First-principles data

## monoclinic NbWSnS6 in #8
r²SCAN+D3(BJ) results
formation energy: -0.76 eV/atom

## tetragonal In3GaN4 in #115, neutral V_In center (site 2 of 2), 32-atom cell, chemical potentials of the pure elements
PBEsol results
remark: doubtful
formation energy: 6.42 eV